Simulation summary

| Formula | Case | Theory | Remark | OOP polarization at E = 0 for the atomic configuration at the center of the film [μC cm⁻²] | Electric displacement field at the center of the film [μC cm⁻²] | out-of-plane strain at the film centre with respect to bulk constrained to the same in-plane lattice [%] | Bulk-averaged out-of-plane polar cation–anion offset Δz_bulk [Å] |
|---|---|---|---|---|---|---|---|
| T-phase (P4mm) PbTiO3 (001) layer between two grounded Pt (001) contacts | single-domain TiO2-terminated slab at -1% biaxial misfit strain, 17 cation layers thick, fcc Pt constrained to the slab's in-plane lattice, abrupt contacts | r2SCAN+rVV10 | not checked against measurements | 101.4 | 101.3 | 0.0 | 0.47 |